Zr-O cleavage by aqueous HO2⁻ (O-O bond preserved) in a Zr(OH)3-OZr(OH)3 cluster representing ZrO2, extra explicit waters: 3, etchant: 1 M, path: new group binds to the metal first; ωB97M-V/SMD//B3LYP-D4 (remark: this method missed its lab check; in ωB97M-V/SMD it lies below a neighboring minimum, so is no barrier from that side; includes the metal's uptake of water; the metal may hold too few waters; forms with a further bridge, which can be much lower, were left out); ΔG(separated reactants → TS2) at 25 °C (H transfer): -124.9 kJ mol⁻¹
attack of the F⁻ ion on SiH(SiH3)2–Br (a cluster mimicking halogen-etched silicon) with Si–Br bond cleavage under aqueous conditions, 3 extra explicit H2O, [etchant] = 1 M, associative pathway; ωB97M-V/SMD//B3LYP-D4 (remark: this method missed its lab check; no saddle was found, so a constrained structure stands in for it); ΔG‡(TS2) with respect to the separated reactants for Si–Br bond scission at 25 °C: -43.2 kJ mol⁻¹
aqueous cleavage of the Sn-O bond of Sn(CH3)(OH)2-OSn(OH)2CH3 (a cluster model of a tin-oxo resist) by oxalic acid, extra explicit waters: 3, etchant: 1 M, path: new group binds to the metal first; LC-ωPBE-D3(BJ)/SMD//B3LYP-D4 (remark: this method missed its lab check; the vibrations don't confirm a saddle; includes the metal's uptake of water; the metal may hold too few waters; forms with a further bridge, which can be much lower, were left out); Gibbs free energy change ΔG on going from the separated reactants to the second TS (Sn–O bond formation) at 25 °C: -37.2 kJ mol⁻¹
wet-etch step in which aqueous OH⁻ breaks the Al-P bond of the AlP cluster model Al(OH)2(H2O)-PH2, with 3 extra water molecules treated explicitly, 1 mol L⁻¹ etchant, via hydrolysis; DLPNO-CCSD(T)/CBS//B3LYP-D4 plus ωB97M-V/SMD solvation (remark: this method missed its lab check; in ωB97M-V/SMD it lies below a neighboring minimum, so is no barrier from that side; includes the metal's uptake of water; the metal may hold too few waters); ΔG(separated reactants → TS2) at 25 °C (H transfer): -60.1 kJ mol⁻¹
Ga-P bond-breaking step in wet etching of GaP (modeled by the Ga(OH)2(H2O)-PH2 cluster) by liquid water, 1 additional explicit water molecule(s), neat water, hydrolysis pathway; r2SCAN-D4/SMD//B3LYP-D4 (remark: this method missed its lab check; in ωB97M-V/SMD it lies below a neighboring minimum, so is no barrier from that side; includes the metal's uptake of water; the metal may hold too few waters); ΔG‡(TS2) with respect to the separated reactants for Ga–P bond scission at 25 °C: 7.7 kJ mol⁻¹
Si–Si bond cleavage in the SiGe cluster model Si(OH)3-Si(GeH3)3 by HF2⁻ in aqueous solution, 3 extra explicit H2O, [etchant] = 1 M, associative pathway; ωB97M-V/SMD//B3LYP-D4 (remark: this method missed its lab check; the vibrations don't confirm a saddle); G_rel of the second TS (Si–Si bond rupture, 25 °C, zero at the isolated reactants): 35.7 kJ mol⁻¹
the aqueous cleavage of the Si-N bond of Si(OH)F2-NHSiH3 (a cluster model of silicon nitride) by HF with HCl, 3 further explicit waters, etchant at 1 mol/L, its parts already together, associative path; PBE0-D3(BJ)/SMD//B3LYP-D4 (remark: this method missed its lab check; no saddle was found, so a constrained structure stands in for it); ΔG‡(TS2) with respect to the separated reactants for Si–N bond scission at 25 °C: -3.7 kJ mol⁻¹
the aqueous cleavage of the Si-O bond of SiF-O at a bridgehead of the cage Si(OSiH2O)3SiH (a cluster model of SiO2) by HF with H3O⁺, 3 further explicit waters, etchant at 1 mol/L, its parts already together, associative path; LC-ωPBE-D3(BJ)/SMD//B3LYP-D4 (remark: this method missed its lab check; in ωB97M-V/SMD it lies below a neighboring minimum, so is no barrier from that side); ΔG(separated reactants → TS2) at 25 °C (H transfer): 50.8 kJ mol⁻¹; Gibbs energy ΔG of the Si–O bond-breaking transition state TS3 at 25 °C referenced to infinitely separated reactants: 53.6 kJ mol⁻¹
the aqueous cleavage of the Si-Si bond of Si(SiH3)(OH)2-SiH3 (a cluster model of silicon) by HF, 6 further explicit waters, etchant at 1 mol/L, associative path; ωB97M-V/SMD//B3LYP-D4 (remark: this method missed its lab check; no saddle was found, so a constrained structure stands in for it); G_rel of the second TS (Si–Si bond rupture, 25 °C, zero at the isolated reactants): 62.9 kJ mol⁻¹
the aqueous cleavage of the Si-O bond of Si(OH)3-OSi(OH)3 (a cluster model of SiO2) by H3PO4, no further explicit waters, etchant at 1 mol/L, associative path; LC-ωPBE-D3(BJ)/SMD//B3LYP-D4 (remark: this method missed its lab check; the vibrations don't confirm a saddle); ΔG‡(TS2) with respect to the separated reactants for Si–O bond scission at 25 °C: 67.2 kJ mol⁻¹
the aqueous cleavage of the Si-Br bond of Si(SiH3)3-Br (a cluster model of silicon after a halogen's etch) by HF2⁻, 4 further explicit waters, etchant at 1 mol/L, associative path; r2SCAN-D4/SMD//B3LYP-D4 (remark: this method missed its lab check; no saddle was found, so a constrained structure stands in for it); ΔG‡(TS2) with respect to the separated reactants for Si–Br bond scission at 25 °C: -5.9 kJ mol⁻¹
H3PO4 attack on a Hf(OH)F2-OHf(OH)3 cluster representing HfO2 with Hf–O bond rupture in aqueous medium, extra explicit waters: 3, etchant: 1 M, path: new group binds to the metal first; ωB97M-V/C-PCM//B3LYP-D4 (remark: this method missed its lab check; in ωB97M-V/SMD it lies below a neighboring minimum, so is no barrier from that side; includes the metal's uptake of water; the metal may hold too few waters; forms with a further bridge, which can be much lower, were left out); ΔG(separated reactants → TS2) at 25 °C (H transfer): -149.4 kJ mol⁻¹
Si–O bond cleavage in Si(CH2Cl)(CH3)2-OSiH3 (silylated oxide or low-k film cluster model) by HF2⁻ in aqueous solution, 3 extra explicit H2O, [etchant] = 1 M, associative pathway; ωB97M-V/C-PCM//B3LYP-D4 (remark: this method missed its lab check; in ωB97M-V/SMD it lies below a neighboring minimum, so is no barrier from that side); ΔG(TS2, Si–O cleavage + H transfer) vs. separated reactants at 25 °C: 75.1 kJ mol⁻¹
aqueous oxidation of the Si-Si bond of SiH3-SiH3 (a cluster model of silicon) by H2O2 with HCl, 3 more explicit waters, c(etchant) = 1 mol/L, etchant preassembled, oxidation in multiple steps; ωB97M-V/C-PCM//B3LYP-D4 (remark: this method missed its lab check; in ωB97M-V/SMD it lies below a neighboring minimum, so is no barrier from that side); Gibbs energy at 25 °C of the 2nd TS (forming bond Si–O, breaking bonds Si–Si and O–O) minus that of the separated reactants: 139.0 kJ mol⁻¹
Ge–O bond cleavage of the Ge(GeH3)3–OGeH3 cluster (native GeOx model) by H3PO4 in water, 3 extra explicit H2O, [etchant] = 1 M, associative pathway; LC-ωPBE-D3(BJ)/SMD//B3LYP-D4 (remark: this method missed its lab check; no saddle was found, so a constrained structure stands in for it); ΔG‡(TS2) with respect to the separated reactants for Ge–O bond scission at 25 °C: 21.7 kJ mol⁻¹
aqueous Si(OH)2O(SiH2O) + H3PO4 ring-opening reaction (Si–O scission at Si(OH)2-O, cluster model of strained SiO2), 3 extra explicit H2O, [etchant] = 1 M, associative pathway; PBE0-D3(BJ)/SMD//B3LYP-D4 (remark: this method missed its lab check; no saddle was found, so a constrained structure stands in for it); ΔG(separated reactants → TS2) for Si–O bond cleavage with 3 transfers of H at 25 °C: 5.2 kJ mol⁻¹